Calculated properties

Ni2AuAg in C2/m, (010) surface, 6.9 Å film / PBE / mean NN distance 2.552 Å / extent of the slab's atomic coordinates along the surface normal 5.758 Å / minimum atomic pair distance r_min 2.403 Å
MgGeN2 in R-3m, (10-10) surface, 3.4 Å film / PBEsol / mean NN distance 1.976 Å / extent of the slab's atomic coordinates along the surface normal 3.298 Å / minimum atomic pair distance r_min 1.825 Å
molybdenum (110), 15.5 Å film / r2SCAN / mean NN distance 2.681 Å / extent of the slab's atomic coordinates along the surface normal 13.19 Å / minimum atomic pair distance r_min 2.646 Å
zinc-blende InSb in F-43m, (110) surface, 13.9 Å film / PBEsol / mean NN distance 2.805 Å / extent of the slab's atomic coordinates along the surface normal 12.11 Å / minimum atomic pair distance r_min 2.791 Å
L12 MgAg₃ (111), 4.7 Å film / r2SCAN / mean NN distance 2.868 Å / extent of the slab's atomic coordinates along the surface normal 2.334 Å / minimum atomic pair distance r_min 2.868 Å
zirconium platinum silicide (ZrPtSi) in F4̄3m, cubic, (110) surface plane, 10.8 Å film / PBE / mean NN distance 2.571 Å / extent of the slab's atomic coordinates along the surface normal 8.793 Å / minimum atomic pair distance r_min 2.460 Å
Ru-Cu-Al compound RuCuAl₂ in P4/mmm, tetragonal, (110) surface plane, 10.7 Å film / LDA / mean NN distance 2.519 Å / extent of the slab's atomic coordinates along the surface normal 8.635 Å / minimum atomic pair distance r_min 2.476 Å
Sr-Cu-Ga compound SrCu₂Ga in R3̄m, rhombohedral, (112̄0) surface plane, 4.2 Å film / PBEsol / mean NN distance 2.582 Å / extent of the slab's atomic coordinates along the surface normal 2.161 Å / minimum atomic pair distance r_min 2.427 Å
In₅P₃As₂ (112̄0) in R3m, rhombohedral, 8.6 Å film / PBE / mean NN distance 2.585 Å / extent of the slab's atomic coordinates along the surface normal 7.208 Å / minimum atomic pair distance r_min 2.543 Å
β-manganese monoboride (001), 4.1 Å film / PBE (remark: doubtful) / mean NN distance 1.884 Å / extent of the slab's atomic coordinates along the surface normal 2.956 Å / minimum atomic pair distance r_min 1.658 Å
zirconium titanate (110) in C2/m, monoclinic, 3.6 Å film / PBEsol / mean NN distance 1.876 Å / extent of the slab's atomic coordinates along the surface normal 2.474 Å / minimum atomic pair distance r_min 1.761 Å
PdAu2 in Cmcm, (001) surface, 8.2 Å film / PBE / mean NN distance 2.843 Å / extent of the slab's atomic coordinates along the surface normal 6.153 Å / minimum atomic pair distance r_min 2.828 Å
lithium carbide (LiC) in Immm, orthorhombic, (100) surface plane, 5.4 Å film / r2SCAN / mean NN distance 1.706 Å / extent of the slab's atomic coordinates along the surface normal 3.532 Å / minimum atomic pair distance r_min 1.250 Å
γ-copper monoiodide (110) in F4̄3m, cubic, 18.9 Å film / PBEsol / mean NN distance 2.560 Å / extent of the slab's atomic coordinates along the surface normal 17.22 Å / minimum atomic pair distance r_min 2.519 Å
GaAl4Sb5 in R3m, (11-20) surface, 6.5 Å film / r2SCAN / mean NN distance 2.658 Å / extent of the slab's atomic coordinates along the surface normal 4.872 Å / minimum atomic pair distance r_min 2.637 Å
Nb₆AsP₅ (010) in Imm2, orthorhombic, 15.0 Å film / PBEsol / mean NN distance 2.484 Å / extent of the slab's atomic coordinates along the surface normal 13.31 Å / minimum atomic pair distance r_min 2.365 Å